First-principles data

* amorphous Si3N4 film surface with NH2 and NH site densities of 4.3 and 4.3 nm⁻², respectively, reaction Ru(tmm)(CO)3 → Ru(tmm)(CO)2* + CO (Ru(tmm)(CO)3 = tricarbonyl(trimethylenemethane)ruthenium) at a full inhibitor layer of acetylacetone (enol) (bound by Hacac + NH2* → C5H7O2* + NH3; 3.4 per nm²), lateral cell area: 1.16 nm²: HSE06-D3(BJ)//r2SCAN+rVV10 (remark: not checked against measurements; from a constrained structure, not a true saddle; its edge-sharing tetrahedra may be unusually reactive; one patch of a glass that a learned potential made; the slab has a lower form) apparent barrier (transition state vs. separated reactants) 6.04 eV, transition-state energy relative to the adsorbed state 6.54 eV, transition-state destabilization by the inhibitor (positive if raised), inhibited minus uninhibited surface at their respective best sites 5.20 eV
* Co at the Σ7 (0001) twist grain boundary in hcp Ru, one solute atom per 1.33 nm²: r²SCAN (remark: this method missed its lab check) energy change on moving the solute from a substitutional site in bulk Ru to the most stable segregation site -0.33 eV